Computed values

When Au2Ag3(001) (C2/m) (9.1 Å film) is calculated with r²SCAN, the work function is 4.27 eV.
We ran GGA-PBEsol on ScNbCo2Sb2 (Pmn21) (remark: without LO-TO splitting) and found that its highest zone-center phonon frequency is 291 cm⁻¹.
When a neutral Rb_i center in RbGeO6I (P312) (27-atom cell) is calculated with AM05, the computed widest gap near the Fermi level is 2.522 eV and the computed gap between filled and empty levels is 0.000 eV.
We ran GGA-PBEsol on a Na_Ca center in Ca2FePbO6 (P21/c) (1 in 8) (remark: not the ground state; doubtful: the cell isn't fully relaxed) and found that its density of states within about 0.4 eV of the Fermi level is 0.325 states/eV per atom, its spin polarisation near the Fermi level is -54.07 %, its net spin moment of the cell is 10.19 μB and its largest spin moment on one atom is 2.081 μB.
We ran SOGGA on NbRu3(100) (I4/mmm) (7.7 Å film) and found that its work function is 4.43 eV.
When RuCo3(11-20) (P-6m2) (6.4 Å film) is calculated with HSE, the density of states within about 0.2 eV of the Fermi level is 0.338 states/eV per atom, the spin polarisation near the Fermi level is -37.19 % and the largest spin moment on one atom is 2.155 μB.
When L12 Fe3Ga (Pm-3m) is calculated with PBEsol+DMFT, the largest lasting moment of a d shell in the paramagnet is 1.778 μB and the largest instantaneous moment of a d shell is 2.324 μB.
We ran GGA-PBEsol on a neutral Vac_Cu center in Cu2Al5 (R-3m) (49-atom cell, Al-rich) and found that its formation energy is 0.67 eV.
When a Nb_Si center in indium disilicate (In2Si2O7) (C2/m) (25% Nb) is calculated with r²SCAN+D3(BJ)-ATM (remark: doubtful: the moment doesn't fit the electron count, so bands are partly filled on this k-mesh), the computed widest gap near the Fermi level is 3.216 eV and the computed gap between filled and empty levels is 0.000 eV.
We ran LDA on In2SnTeO8(010) (Cmmm) (7.0 Å film) and found that its ionization potential is 7.82 eV.
We ran r²SCAN+rVV10 on a neutral Vac_Cd center in TlCdF2Cl (P4mm) (30-atom cell, from the pure elements) and found that its formation energy is 4.05 eV.
We ran r²SCAN on a Sc_Y center in YNiIn (P31m) (1 in 9) and found that its substitution energy is 0.21 eV.
When a P_As center (site 1 of 2) in Sc8GeAs5 (I-4) (1 in 10) is calculated with HSE, the density of states within about 0.4 eV of the Fermi level is 0.755 states/eV per atom.
We ran rev-vdW-DF2 on a Ta_W center in ordered W0.5Mo0.5O2 (P-6m2) (under +2% of biaxial strain in the (0001) plane, 1 in 4) and found that its lattice constant a is 2.881 Å, its lattice constant c is 9.900 Å, its mean distance from the doped site to its 6 nearest neighbours is 2.079 Å and its change in volume per atom is -0.231 %.
We ran GGA-PBEsol on Au5Sn2Sb2 (C2/m) and found that its density of states within about 0.2 eV of the Fermi level is 0.382 states/eV per atom, its shear modulus (Hill average) is 13.94 GPa, its Young's modulus (Hill average) is 39.60 GPa, its Poisson's ratio (Hill average) is 0.420, its longitudinal speed of sound in a polycrystal is 2.959 km/s and its transverse speed of sound in a polycrystal is 1.099 km/s.
When ScPtNiGa(10-10) (P63mc) (10.8 Å film) is calculated with r²SCAN+rVV10 (remark: doubtful: it includes the strain energy of another functional's geometry), the surface energy is 2.25 J/m².
We ran PET-OMAD-S (machine-learned potential) on NbPtS2TeSe (P1) (remark: doubtful: it includes the strain energy of another functional's geometry) and found that its formation energy is -0.59 eV per atom.
When a neutral Vac_Ge center (site 11 of 15) in Ge15C (P1) (32-atom cell, C-rich) is calculated with HSE (remark: doubtful: it includes the strain energy of another functional's geometry), the formation energy is 2.64 eV.
We ran MACE-MPA-0 (machine-learned potential) on a Cd_Hg center (site 2 of 2) in Hg2Zn4S3Se3 (P3m1) (1 in 8) and found that its substitution energy is -0.97 eV.
We ran LDA (VWN) on the (001) surface of Co4Ni (Immm) (18.3 Å film) and found that its density of states within about 0.2 eV of the Fermi level is 1.187 states/eV per atom, its spin polarisation near the Fermi level is -72.44 % and its largest spin moment on one atom is 1.801 μB.
We ran PET-OMAD-S (machine-learned potential) on HfTi5CuTe2 (Amm2) and found that its volume is 17.7 Å³ per atom.
We ran PET-OMat-S (machine-learned potential) on a Zn_Ga center in Sc2Ir3Ga (P-3m1) (1 in 6) and found that its substitution energy is 0.52 eV.
We ran SevenNet-l3i5 (machine-learned potential) on BaSrCaAg3O6 (Cm) and found that its volume is 15.9 Å³ per atom.
When a Co_Ag center in silver tetracyanoborate (AgBC4N4) (P-43m) (1 in 4) is calculated with r²SCAN, the net spin moment of the cell is 2 μB and the largest spin moment on one atom is 1.986 μB.